Q: What does HSE06 give for Cr3V (Immm)?
A: The lowest optical phonon at the zone centre (negative if imaginary) is 225.6 cm⁻¹.

Q: What does PBEsol give for CuAg5 (P-3m1)?
A: The lowest optical phonon at the zone centre (negative if imaginary) is 40.58 cm⁻¹, the resistivity from phonons at 300 K (in the basal plane) is 2.203 μΩ cm, the resistivity from phonons at 300 K (along c) is 2.390 μΩ cm, the electron-phonon coupling constant λ is 0.164 and the electrons' mean free path at 300 K is 38.51 nm.

Task: estimate the PBEsol result for ordered Mg0.5Hg0.5O (R-3m) (under uniaxial strain of +1% in the [1-100] direction).
Answer: lowest optical phonon at the zone centre (negative if imaginary) 128.5 cm⁻¹

Task: estimate the r²SCAN result for BiAgSrBa (F-43m) (under biaxial strain of +1.5% in the (111) plane).
Answer: lowest optical phonon at the zone centre (negative if imaginary) 47.31 cm⁻¹